Q: What does DFT-r2SCAN give for HfTi3B4C2 [P6_3/mmc, no. 194] (no spin)?
A: The shear modulus G is 227 GPa and the elastic modulus (E) is 523 GPa.

Task: estimate the DFT-r2SCAN result for phosphorus oxynitride [I2_12_12_1, no. 24].
Answer: shear modulus G 60 GPa and elastic modulus (E) 133 GPa

Task: estimate the r2SCAN+rVV10 result for Ba2HgGe [Fm-3m, no. 225].
Answer: shear modulus G 22 GPa and elastic modulus (E) 53 GPa

Q: What does r2SCAN+rVV10 give for K2SrPb [P63/mmc]?
A: The shear modulus G is 8 GPa and the elastic modulus (E) is 21 GPa.